Simulation summary

In2 Nb3 Zn1 in No. 123, at p = 12 GPa by r2SCAN+rVV10 => theoretical band gap Eg 0.00 eV
VCd3 in Pm-3m by r2SCAN => density 8.161 g/cm³, nearest-neighbor distance averaged over all atoms 3.034 Å, unit cell dimension a 4.291 Å, mean distance d_avg of the 12 nearest atoms from the V site 3.034 Å
Ba2AgNiSb2 in P-6m2 by GAM => DOS near EF (about ±0.2 eV) 0.679 states/eV per atom, spin polarization near EF -38.12 %, largest atomic spin magnetic moment 0.247 μ_B
B3 Ga5 N7 Sb1 in No. 156 by LDA (remark: doubtful: it includes the strain energy of another functional's geometry) => ΔEf -0.58 eV atom⁻¹
Ag2 O6 P1 V1 in No. 12 by MS2 => theoretical band gap Eg 1.97 eV
Nb1 Pb2 S5 Se1 in No. 156 by rev-vdW-DF2 => DOS near EF (about ±0.2 eV) 0.372 states/eV per atom
Al4 Ge2 La2 Rh1 in No. 139 by HSE06 (remark: doubtful: it includes the strain energy of another functional's geometry) => ΔEf -0.89 eV atom⁻¹
As2 La2 Pt1 in No. 194, biaxial ε∥ = -1.5%, (0001) plane by r2SCAN => volume 25.0 Å³ per atom